Calculated properties

We ran vdW-DF2 on Y2C3N6 (P-1, #2) and found that its calculated widest gap near the Fermi level is 2.362 eV and its calculated gap between filled and empty levels is 2.362 eV. We ran HSE06 on Ti substituting for Ca in orthorhombic CaZrO3 (Pnma) (1 in 8) and found that its calculated widest gap near the Fermi level is 3.439 eV, its calculated gap between filled and empty levels is 1.862 eV, its net spin moment of the cell is 2 μB and its largest spin moment on one atom is 1.454 μB. We ran HISS on LiRuBi2O6 (P21/c) (remark: not the ground state) and found that its calculated widest gap near the Fermi level is 2.063 eV, its calculated gap between filled and empty levels is 2.063 eV and its largest spin moment on one atom is 1.869 μB. When Cd2Sn4Zn2O7N (Cm) (middle pair) is calculated with HSE06+D3(BJ), the calculated widest gap near the Fermi level is 1.132 eV and the calculated gap between filled and empty levels is 1.132 eV. When phenacite-type zinc orthogermanate is calculated with HSE06, the calculated widest gap near the Fermi level is 4.043 eV and the calculated gap between filled and empty levels is 4.043 eV. In experiments on Zn2GeO4 (R-3), the band gap is 4.9 eV (300 K). When Rh at the Ge position (RhGe) in germanium disulphide (GeS2) (P4_2/nmc, #137) (substitution level 1/8) is calculated with HISS, the calculated widest gap near the Fermi level is 0.656 eV, the calculated gap between filled and empty levels is 0.656 eV, the net spin moment of the cell is 1 μB and the largest spin moment on one atom is 0.356 μB. Experiment gives undoped GeS2 (phase not stated) a band gap of 3.4 eV. We ran HSE06 on a neutral vacancy on the Ti sublattice (VTi) (site 1 of 2) in Ti3Pt3GeSi2 (Imm2, #44) (36 atoms/cell) and found that its calculated widest gap near the Fermi level is 0.712 eV. When SrBi2TiO6 (R3) is calculated with HSE06, the calculated widest gap near the Fermi level is 4.059 eV and the calculated gap between filled and empty levels is 4.059 eV.